Calculated properties

Q: What does DFT-r2SCAN give for the neutral point defect V_Mo in cubic Mo₃Ni₂N [P4₁32, #213] (pure-element reservoirs, 24-atom supercell)?
A: The formation energy is 2.51 eV.

Task: estimate the DFT (LDA) result for the neutral point defect Rh_Ge in monoclinic Mg₂RhAl₄Ge₂ [C2/m, #12] (pure-element reservoirs, 36-atom supercell) (remark: doubtful: it includes the strain energy of another functional's geometry).
Answer: formation energy -1.36 eV

Task: estimate the DFT-r2SCAN result for the neutral point defect Rh_Ga in B2 RhGa (Rh-rich environment, 32 atoms per supercell).
Answer: formation energy 0.10 eV

Q: What does DFT-PBEsol give for the neutral point defect Sn_Pt in monoclinic Sn₂Pt₂S₇Te [Cm, #8] (pure-element reservoirs, 24-atom supercell)?
A: The formation energy is 0.09 eV.

Task: estimate the PET-OMat-S (machine-learned potential) result for a neutral Hf-on-Ti antisite in HfTiN2 [P63/mmc] (32-atom cell, from the pure elements).
Answer: formation energy -0.18 eV

Task: estimate the r²SCAN+D3(BJ)-ATM result for the neutral point defect V_N (site 3 of 4) in monoclinic Sc₇GaN₈ [C2/m, #12] (pure-element reservoirs, 32-atom supercell).
Answer: formation energy 4.27 eV

Task: estimate the DFT-PBEsol result for the neutral point defect V_Na in tetragonal NaMg₂AlS₄ [I4̄2m, #121] (pure-element reservoirs, 64-atom supercell).
Answer: formation energy 3.63 eV

Task: estimate the MACE-MPA-0 (machine-learned potential) result for the neutral point defect V_Si (site 9 of 12) in triclinic GeSi₁₂C₃ [P1, #1] (pure-element reservoirs, 32-atom supercell).
Answer: formation energy 0.26 eV